formula & system & functional & remark & result \\
\hline
α-Ga2O3:Cl (R-3c) with Cl_O on 4.17% of O sites, 2.6×10²¹ cm⁻³ & periodic array of neutral dopants, at the undoped r2SCAN lattice, no spin-orbit coupling & HSE06 on r2SCAN geometries & not checked against measurements & zone-folding-corrected Fermi velocity ratio v_F(doped)/v_F(undoped band) 1.01; Fermi-surface spectral weight of the unfolded band 96 %; Cl character of the band at the Fermi surface 2.1 %; projected weight of the undoped band on the atom to be replaced, at the Fermi surface 2.0 % \\
cubic In2O3 (Ia-3) doped with 1.9×10²¹ cm⁻³ S (4.17% of the O sites) & periodic array of neutral dopants, at the undoped r2SCAN lattice, no spin-orbit coupling & HSE06 on r2SCAN geometries & not checked against measurements & folding-corrected conduction band slope dE/dk relative to the undoped band's, at the energy one electron per dopant would fill up to 0.99; unfolded conduction band (CB) weight at the Fermi level for an electron density equal to the dopant density 95 %; S-projected weight of the conduction band at the E_F expected for one electron per dopant 2.8 %; site-projected conduction-band weight (replaced atom, before doping, at the level reached with one electron per dopant) 2.0 % \\
MoS2 (2H polytype, P63/mmc) containing 7.7×10²⁰ Sb atoms per cm³ on 2.08% of its S lattice sites & bulk layered crystal, periodic array of neutral dopants, at the undoped r2SCAN+rVV10 lattice, no spin-orbit coupling & HSE06 on r2SCAN+rVV10 geometries & not checked against measurements; its carriers are neither clearly free nor bound & band velocity relative to the undoped band's, corrected for the dopant array's band folding, valence band, at the level one hole per dopant would reach 0.90; percentage of spectral weight left in the unfolded valence band at the level reached if each dopant contributed one hole 80 %; Sb share of the valence band at the Fermi level for one hole per dopant 6.9 %; share of the band on the replaced atom before doping, valence band, at the level that one hole per dopant would reach 0.7 % \\
Y-substituted GaAs (F-43m, Ga-site dopant fraction 6.25%, dopant concentration 1.4×10²¹ cm⁻³) & periodic array of neutral dopants, at the undoped r2SCAN lattice, no spin-orbit coupling & TASK on r2SCAN geometries & not checked against measurements & folding-corrected conduction band slope dE/dk relative to the undoped band's, at the energy one electron per dopant would fill up to 0.94; unfolded conduction band (CB) weight at the Fermi level for an electron density equal to the dopant density 80 %; Y-projected weight of the conduction band at the E_F expected for one electron per dopant 9.8 %; site-projected conduction-band weight (replaced atom, before doping, at the level reached with one electron per dopant) 3.9 % \\
BAs (F-43m) with Be on 3.12% of the B sites (1.1×10²¹ cm⁻³) & periodic array of neutral dopants, at the undoped r2SCAN lattice, no spin-orbit coupling & r²SCAN & not checked against measurements & zone-folding-corrected Fermi velocity ratio v_F(doped)/v_F(undoped band) 0.98; Fermi-surface spectral weight of the unfolded band 93 %; Be character of the band at the Fermi surface 2.9 %; projected weight of the undoped band on the atom to be replaced, at the Fermi surface 1.4 % \\
CdTe (space group F-43m) doped with 2.3×10²⁰ cm⁻³ Cl occupying 1.56% of the Te sublattice & periodic array of neutral dopants, at the undoped r2SCAN+rVV10 lattice, no spin-orbit coupling & LAK on r2SCAN geometries & not checked against measurements & zone-folding-corrected Fermi velocity ratio v_F(doped)/v_F(undoped band) 0.92; Fermi-surface spectral weight of the unfolded band 70 %; Cl character of the band at the Fermi surface 2.5 %; projected weight of the undoped band on the atom to be replaced, at the Fermi surface 0.9 % \\
InN (space group P63mc) with 1.39% Ge occupancy of the In sites (4.5×10²⁰ Ge atoms per cm³) & periodic array of neutral dopants, at the undoped r2SCAN lattice, no spin-orbit coupling & r²SCAN & not checked against measurements & zone-folding-corrected Fermi velocity ratio v_F(doped)/v_F(undoped band) 1; Fermi-surface spectral weight of the unfolded band 98 %; Ge character of the band at the Fermi surface 0.5 %; projected weight of the undoped band on the atom to be replaced, at the Fermi surface 0.6 % \\
AlAs (space group F-43m) doped with 3.4×10²⁰ cm⁻³ Se occupying 1.56% of the As sublattice & periodic array of neutral dopants, at the undoped r2SCAN lattice, no spin-orbit coupling & LAK on r2SCAN geometries & not checked against measurements & zone-folding-corrected Fermi velocity ratio v_F(doped)/v_F(undoped band) 1; Fermi-surface spectral weight of the unfolded band 96 %; Se character of the band at the Fermi surface 2.1 %; projected weight of the undoped band on the atom to be replaced, at the Fermi surface 0.7 % \\